First-principles data

| compound | space group | system | method | remark | result |
|---|---|---|---|---|---|
| theta-Al2O3 | - | (Si_Al + Mg_Al) complex, charge +1, spin 1/2, on the Al site with 4 O at a mean 1.77 Å and the Al site with 6 O at a mean 1.93 Å, about C1 symmetry, nucleus: Al with 4 O at 1.73 to 1.83 Å, 1.83 Å from the atom with the most spin | PBEsol on HSE06 geometries | HSE06, which gave the structure, may spread the hole too far | quadrupole coupling eQVzz/h of ²⁷Al 8.52 MHz; net spin on the atom (in its Voronoi cell) -0.003 electrons |
| h-BN | P63/mmc | B on N's site next to interstitial H, at the measured lattice, charge +1, atom: N with 3 B at 1.40 to 1.48 Å, 2.2 Å from the defect | HSE06 ΔSCF on r2SCAN geometries | such values missed their lab check | core-level N 1s binding-energy shift (relative to the perfect crystal) 1.43 eV |
| isolated slab with 6 metal-atom layers built from bulk P42/nmc HfO2 in the (101) orientation | - | indexed on a 3.6 × 3.6 × 5.2 Å cell, with 2 H2O taken up on each face, doped with 2 Gd for Hf and 1 O vacancy per 45 Å² cell, dopants in the outermost cation layer at the face with the lower vacuum level before doping | r2SCAN+rVV10 | not checked against measurements; includes the doped film's leaving its phase; sensitive to the arrangement of H | mean change on doping in the bond vectors of cation layer 1 (counted from the face with the higher vacuum level before doping) 0.08 Å; mean change on doping in the bond vectors of cation layer 2 (counted from the face with the higher vacuum level before doping) 0.19 Å; mean change on doping in the bond vectors of cation layer 3 (counted from the face with the higher vacuum level before doping) 0.36 Å; mean change on doping in the bond vectors of cation layer 4 (counted from the face with the higher vacuum level before doping) 0.47 Å; mean change on doping in the bond vectors of cation layer 5 (counted from the face with the higher vacuum level before doping) 0.51 Å; mean change on doping in the bond vectors of cation layer 6 (counted from the face with the higher vacuum level before doping) 0.52 Å |
| dissociation of adsorbed Si2H6 into 2 adsorbed SiH3 on Mo(321) at a F precoverage of 10.8 nm⁻² | - | supercell area of 1.11 nm² | RPBE//rev-vdW-DF2 | the layer rearranges into a higher form than its reference, and a lower one may exist; the barrier may be too low, as DFT didn't follow the whole path | reverse activation barrier from the separately adsorbed products 1.14 eV; energy of the transition state relative to the gas-phase reactant 1.09 eV |
| heavily doped ZnTe (F-43m) with 3.12% substitution of Te by Sb ([Sb] = 5.6×10²⁰ cm⁻³) | - | periodically repeated neutral impurity, at the pure host's r2SCAN+rVV10 lattice constants, SOC not included | r2SCAN meta-GGA | not checked against measurements | shift of the valence band edge on doping (aligned at the host's cores) 0.148 eV; spectral weight kept by the valence band edge 88 %; share of the valence band edge on Sb 11 %; shift of the conduction band edge on doping (aligned at the host's cores) 0.060 eV; spectral weight kept by the conduction band edge 97 %; share of the conduction band edge on Sb 1.0 % |
| monoclinic hafnium(IV) oxide | P2_1/c | hafnium-site technetium, charge +2, spin 1/2, about C1 symmetry, nucleus: O with 1 Tc at 1.86 Å and 2 Hf at 2.23 to 2.27 Å, 1.86 Å from the atom with the most spin | PBEsol on HSE06 geometries | - | isotropic ¹⁷O hyperfine coupling a -1.39 MHz; axial ¹⁷O hyperfine coupling b (A∥ = a + 2b) -12.2 MHz; quadrupole coupling eQVzz/h of ¹⁷O -4.20 MHz; net spin on the atom (in its Voronoi cell) 0.067 electrons |
| AlEt3 adsorbed on bare GaAs(110) | - | coverage 0.74 × 10¹⁴ cm⁻², molecular state | RPBE-D3//r2SCAN+rVV10 | the same calculation in r2SCAN+rVV10 missed its lab check; partly dissociated, with a bond stretched by over 18%; counts from the monomer, though the vapour can be largely dimers | adsorption energy (negative if bound) -1.24 eV |
| ZnO | P63mc | wurtzite structure, under a constant hydrostatic tension of 2 GPa, in tension along [0001], other stresses relaxed, stress and strain counted from the hydrostatic state | r2SCAN meta-GGA | on a k-mesh that may miss the band edges | calculated band gap (at 0% tensile strain) 1.21 eV; calculated band gap (at 1% tensile strain) 1.19 eV; calculated band gap (at 2.5% tensile strain) 1.15 eV; calculated band gap (at 5% tensile strain) 1.07 eV; calculated band gap (at 7.5% tensile strain) 0.97 eV; calculated band gap (at 10% tensile strain) 0.85 eV |
| initially clean Ru(10-10) with 17.4 O atoms added per nm² | - | recoil ejection of O from the surface, topmost O, bonded to 2 Ru atoms of the slab, initial velocity along the outward normal, 0.92 nm² supercell, T = 0 K | r2SCAN molecular dynamics | not checked against measurements | outward kinetic energy left to the O once it has escaped (estimated after a recoil of 6.749 eV) 0.07 eV; outward kinetic energy left to the O once it has escaped (estimated after a recoil of 8.633 eV) 2.29 eV |
| non-crystalline Ga-Zn oxide of metal composition Ga:Zn = 5:1 | - | Ga atom (bonded to 5 O; 2.90 Å from the defect) at interstitial H (charge -1; as a hydroxyl; nearest metals Ga at 2.4 Å, Ga at 2.5 Å, Ga at 2.6 Å, Ga at 2.6 Å and Ga at 2.9 Å) | LAK on r2SCAN geometries | such values missed their lab check; a learned potential made the glass; metals trap two of the electrons; includes a lasting rearrangement of the glass | quadrupole coupling C_Q of ⁷¹Ga 13.4 MHz |
| Ba-doped polar orthorhombic Hf0.25Zr0.75O2 (Pca2₁) with Ba on 3.12% of cation sites and charge-compensating vacancies on 1.56% of O sites | - | cell and ions relaxed to zero stress, single Zr24Hf7BaO63 SQS cell | DFT-LDA | not checked against measurements | Hill bulk modulus 209 GPa; Hill shear modulus 104 GPa |
| ligand-exchange pathway from PtF6 + In(CH3)3 to Pt(CH3)F5 + In(CH3)2F in the gas phase | - | - | CCSD(T)//ωB97X-D3(BJ) | not checked against measurements; a large T1 diagnostic; a species has a lower, rearranged form; strong spin-orbit coupling is left out; a species is a high-lying triplet, not what would really form | reaction enthalpy at 298 K -220.3 kJ/mol |
| rutile GeO2 | P42/mnm | Ni_Ge defect, charge -1, spin 1/2, about D2h symmetry, nucleus: O with 3 Ge at 1.86 to 1.89 Å, 4.38 Å from the atom with the most spin, mean of 2 alike | PBEsol on HSE06 geometries | - | isotropic ¹⁷O hyperfine coupling a -16.8 MHz; axial ¹⁷O hyperfine coupling b (A∥ = a + 2b) -1.70 MHz; quadrupole coupling eQVzz/h of ¹⁷O 7.63 MHz; net spin on the atom (in its Voronoi cell) 0.011 electrons |
| near-interface Si vacancy, SiO2 on the polar faces of 4H SiC, model no. 3 | - | Si-terminated (0001) 4H-SiC/SiO2 interface 1, site 5.8 Å from it on the 4H-SiC side, bonded to 4 C | HSE06 hybrid DFT | one site in one model; the defect moves or rebonds away from this site | net spin moment (charge state +2) 0.00 μB; shortest distance across the vacancy, C-C (charge state +2) 1.50 Å |
| gas-phase dissociation Hf(NMe2)2(OiPr)⁺ → Hf(NMe2)(OiPr) + NMe2⁺ (rearranged) | - | - | ωB97M-V//ωB97X-D3(BJ) | not checked against measurements | dissociation energy at 0 K 4.01 eV |
| cyclo[CH(SiI)CHCHCHCH] adsorbed on Si/Ti-terminated C54-TiSi2(131) (axes a < b < c) | - | - | r2SCAN+rVV10//rev-vdW-DF2 | the same calculation in rev-vdW-DF2 missed its lab check | formation energy (against HI(g), SiH4(g), CH4(g) and H2(g)) 3.52 eV |
| ordered Mg0.5Zn0.5O | Pmc21 | Pt_Zn defect, ordered alloy, elemental reference states for all atomic chemical potentials | rev-vdW-DF2 with HSE06 band edges | not checked against measurements | formation energy with Fermi level in mid gap 4.75 eV; most stable charge with Fermi level in mid gap 1 e |
| F at a subsurface interstitial site of the Si/Ti-terminated Ti5Si3(0001) surface | - | 2 F* per cell, areal density 4.2 nm⁻², weakest-binding one moved to its minimum-energy site 2.15–4.3 Å under the surface, other F* staying adsorbed | rev-vdW-DF2 | - | vibrational frequency of F in the fixed host (lowest of three modes) 240 cm⁻¹; vibrational frequency of F in the fixed host (middle of three modes) 245 cm⁻¹; vibrational frequency of F in the fixed host (highest of three modes) 267 cm⁻¹ |
| hydroxylated (101) face of α-cristobalite SiO2 with 4.9 OH nm⁻² present as single silanols | - | band of the bend of OH bonded to Si (mixed with the Si-O stretch of OH bonded to Si; motion of the slab's own bonds; one mode per cell) at the reacting site before the step O-H* + SiH2I2 → O-SiH2I* + HI, 1.6 nm² surface cell | rev-vdW-DF2 | not checked against measurements | infrared intensity (per cell, field normal to the surface) 11 km/mol |
| a shorted capacitor of polar (Pca21) ZrO2 (001) between Ti-ended TiN(111) electrodes | - | 8 cation planes thick, rock-salt TiN strained to fit the film, abrupt single-domain model, polarization counted from cubic fluorite, with 1/2 O removed for each outermost cation at its top interface, polarized toward the top interface | PBEsol on r2SCAN+rVV10 geometries | not checked against measurements; includes any change in the interface's reconstruction | energy change from the stoichiometric interface (relative to O2 at 0 K, uncorrected) 5.12 eV per O removed |
| protolytic elimination of CH4 from In(CH3)2I + HI to form In(CH3)I2 in the gas phase | - | - | CCSD(T)//ωB97X-D3(BJ) | the same calculation in ωB97M-V missed its lab check on activation energies; its basis overbinds saddles with such heavy atoms, so the barrier is probably too low | activation enthalpy at 298 K (from separated reactants, singlet path) 28.0 kJ/mol |
| Ni2Si | Pnma | cobalt diffusing interstitially, lattice parameters b < a < c | optB86b-vdW on r2SCAN geometries | not checked against measurements | migration barrier (along [010]) 0.39 eV; migration barrier (in all three dimensions) 0.50 eV; solution energy at the highest saddle (against bulk Co) 3.52 eV; energy of the true interstitial above the lowest form, where it takes a host atom's site 0.20 eV; migration barrier as a true interstitial, never resting on a host atom's site 0.46 eV |
| the reaction C2H4* → 2 CH2* on Rh(100) | - | - | harmonic transition-state theory on r2SCAN+rVV10//rev-vdW-DF2 | the same calculation in rev-vdW-DF2 missed its lab check on barriers | log10 of the forward rate constant in s⁻¹ (200 °C) 1.1; log10 of the forward rate constant in s⁻¹ (300 °C) 3.1; log10 of the forward rate constant in s⁻¹ (400 °C) 4.5; log10 of the backward rate constant in s⁻¹ (300 °C, per site at unit coverages) 1.1; log10 of the reaction probability per collision from the gas (300 °C) 0.0 |
| reaction [Zr(C2H3O2)(OH)(H2O)5]²⁺ + H2O = [Zr(C2H3O2)(OH)2(H2O)5]⁺ + H⁺ in water | - | ligand, in any protonation state: acetate | PBE0-D3(BJ)/SMD//B3LYP-D4 with 12 explicit outer waters | the same calculation in ωB97M-V/SMD missed its lab check; the method's mean absolute error on like measurements is 2.2 log units | pKa at 25 °C 3.5 |
| Ga2O3 in the amorphous phase | - | O atom (bonded to 3 Ga; 3.32 Å from the defect) at an O vacancy with one H 2.3 Å away (charge -1; as H on metal; the missing O was bonded to 3 Ga; the metals nearest to the vacant site are Ga at 1.0 Å, Ga at 1.7 Å, Ga at 3.0 Å, Ga at 3.5 Å and Ga at 3.6 Å) | r2SCAN meta-GGA | not checked against measurements; a learned potential made the glass; metals trap two of the electrons; includes a lasting rearrangement of the glass; without the cell's charged background, about 0.2 eV higher per unit of positive charge; with the core hole its sign may differ | initial-state O 1s binding-energy shift (relative to its element's mean in the defect-free film) -0.15 eV; initial-state O 1s binding-energy shift (relative to the same atom without the defect) 0.05 eV |
| a shorted capacitor of polar (Pca21) HfO2 (001) between Mo(110) electrodes | - | 8 cation planes thick, bcc Mo strained to fit the film, abrupt single-domain model, polarization counted from cubic fluorite, with 1/2 O added and 1/2 H added for each outermost cation at its top interface, polarized toward the top interface | TASK on r2SCAN+rVV10 geometries | not checked against measurements | shift of the top interface's electron barrier from the stoichiometric interface's -0.70 eV |
| ZnGaInO4 | P2/m | (O_i + Hf_In) complex, cation-ordered structure, In site coordinated by 6 O, average distance 2.19 Å, total magnetic moment 0 μB for q = +1 and 1 μB for q = 0, metastable configuration for q = +1 | HISS | a lower electronic state was found; one charge is never the lowest (negative U); such barriers missed their lab check, and real ones can be far lower | classical capture barrier from the configuration-coordinate curves (hole capture at charge 0) 0.00 eV |
| wurtzite AlN | - | (Zn_Al + Ti_Al) complex, charge +1, spin 1/2, about Cs symmetry, nucleus: Al with 4 N at 1.87 to 1.90 Å, 1.9 Å from the atom with the most spin, mean of 2 alike | PBEsol on HSE06 geometries | the isotropic part lacks core polarization | isotropic ²⁷Al hyperfine coupling a -15.2 MHz; axial ²⁷Al hyperfine coupling b (A∥ = a + 2b) 0.49 MHz |
| InP(110) surface carrying 2.7 adsorbed bromine atoms per nm², with no adsorbates beforehand | - | 1.47 nm² supercell | r2SCAN+rVV10 | a rebuilt layer, which a real surface needn't reach; from a provisional projection | mean ICOHP of the intact back bonds to P before the modification (lifted surface In bonded to 2 Br of the added atoms) -5.07 eV; mean ICOHP of the intact back bonds to P after the modification (lifted surface In bonded to 2 Br of the added atoms) -4.20 eV |
| wurtzite GaN | P63mc | Mn on Ga's site next to a vacancy of Ga, charge +2, spin 5/2, about Cs symmetry, nucleus: Mn with 4 N at 1.68 to 1.87 Å, part of the defect and with the most spin | HSE06 hybrid DFT | transition-metal guests' couplings missed their lab check; a state with opposed spins is lower; the ground state is unsure; the orbital term is left out, and may be large | isotropic ⁵⁵Mn hyperfine coupling a -31.9 MHz; axial ⁵⁵Mn hyperfine coupling b (A∥ = a + 2b) -14.5 MHz |
| hexagonal La2O3 | P-3m1 | Y on La's site next to a vacancy of O, in its lowest form at each charge | HSE06 hybrid DFT | not checked against measurements | lowest principal value of the elastic dipole (positive if it expands the crystal) (charge 0) -0.6 eV; middle principal value of the elastic dipole (positive if it expands the crystal) (charge 0) -0.5 eV; highest principal value of the elastic dipole (positive if it expands the crystal) (charge 0) 0.9 eV |
| gas-phase DI channel e⁻ + SeCl(NiPr2) → 2e⁻ + Se(NiPr2)⁺ + Cl | - | - | r2SCAN-D4//ωB97X-D3(BJ) | not checked against measurements | thermochemical threshold energy at 0 K 9.83 eV |